First-principles data

orthorhombic Hf5NbRu6 [Immm] by r²SCAN -> a 4.553 Å, lattice parameter b 6.430 Å, unit-cell edge length c 13.65 Å, density ρ 13.23 g/cm³, ⟨dNN⟩ 2.770 Å, minimum atomic pair distance r_min 2.764 Å
monoclinic ordered Ga0.4Al0.6P [C2], (100) slab, 17.3 Å thick film by PBEsol+D3(BJ) -> E_vac − E_VBM 5.0 eV
hexagonal LaZnSi [P-6m2], Li on the Zn site (Li(Zn)), site fraction 1/8 by OFR2 -> electronic DOS in a window of about ±0.4 eV centered on the Fermi energy 0.627 states/eV per atom
tetragonal FePt4Pd4 [I4/mmm] by GGA-PBEsol -> electronic DOS in a window of about ±0.4 eV centered on the Fermi energy 1.111 states/eV per atom, spin polarisation near the Fermi level -7.10 %, largest local spin magnetic moment μ_spin 3.276 μ_B
Cu4In4Se5S3 [Imm2] by r²SCAN -> optical absorption threshold at 10 per micron 1.663 eV, spectral reflectance at 589 nm 26.93 %, refractive index at a wavelength of 589 nm 2.905, k (589 nm) 0.809, refractive index at a wavelength of 193 nm 1.822, k (193 nm) 1.713
Cd2SnO4 [Pbam], Pb substituting for Cd, 1 in 8 by PET-OMat-S (machine-learned potential) -> substitutional energy 0.4 eV
tetragonal ScSbSe [P4/nmm], (110) slab, 13.4 Å thick film by SCAN+rVV10 (remark: doubtful: it includes the strain energy of another functional's geometry) -> surface energy 0.6 J m⁻²
orthorhombic LiCaSb [Pnma], (001) slab, 12.3 Å thick film by r²SCAN -> E_vac − E_VBM 2.9 eV
Sr3Au2Sn2 [C2/m], (001) surface, 15.1 Å film by HSE -> work function φ 3.4 eV
AgSbS2 [P2/c] by SCAN -> CBM effective mass 0.35 m₀
monoclinic SnPd7Te8 [P2/m], dopant pair: middle by GGA-PBEsol -> electronic DOS in a window of about ±0.4 eV centered on the Fermi energy 0.525 states/eV per atom
tetragonal NpAsS [P4/nmm], (100) slab, 5.7 Å thick film by optB86b-vdW+SOC -> calculated energy gap 0.0 eV
orthorhombic TaMoCo4Pt2 [Amm2], neutral Pt-on-Ta antisite defect (Pt(Ta)), 32 atoms per supercell, pure elements as reference by PET-OMat-S (machine-learned potential) -> defect formation energy 2.1 eV
hexagonal TiCuAl [P-6m2] by GGA-PBEsol (remark: without LO-TO splitting) -> highest Γ-point phonon frequency 367 cm^-1
orthorhombic Ti5Ge2Bi [Fmmm], Zn on the Ge site (Zn(Ge)), site fraction 1/8 by GGA-PBEsol -> electronic DOS in a window of about ±0.4 eV centered on the Fermi energy 1.058 states/eV per atom
TaNb3Ni12 [Immm] by GGA-PBEsol -> E_form -0.3 eV atom⁻¹
trigonal Ti3Cu4Al2 [P-3m1] by r²SCAN -> mean atomic volume 14 Å³ per atom
hexagonal LiSrP [P6_3/mmc], (11-20) slab, 8.7 Å thick film by AM05 -> E_vac − E_VBM 2.8 eV
wolframite InTaO4 [P2/c], Tl substituting for In, 25% Tl by GW (G0W0@PBEsol) -> calculated width of the largest electronic gap close to EF 4.355 eV, calculated E_LUMO − E_HOMO 4.355 eV
CaMg5As4 [P-3m1], Al substituting for Mg (site 1 of 3), 1 in 35 by r²SCAN -> total magnetization of the cell 1 μ_B, largest local spin magnetic moment μ_spin 0.352 μ_B
orthorhombic MgZn2S2Te [Imm2] by DFT-LDA -> CBM effective mass 0.15 m₀
1T-SnSe2, Rh on the Sn site (Rh(Sn)), site fraction 1/9 by r²SCAN+D3(BJ) -> a 3.829 Å, unit-cell edge length c 5.955 Å, mean dopant–neighbour distance over the 6 closest atoms 2.508 Å, relative change in volume per atom -4.164 %
Rh2O3(II)-type Fe2O3 by GGA-PBEsol -> electronic DOS in a window of about ±0.4 eV centered on the Fermi energy 0.778 states/eV per atom, spin polarisation near the Fermi level -82.86 %, largest local spin magnetic moment μ_spin 0.887 μ_B [measured: Fe2O3 (α, R-3c): ordered moment 4.9 μB (for Fe)]
cubic LuAlF6 [Fm-3m] by GGA-PBEsol -> E_form -3.8 eV atom⁻¹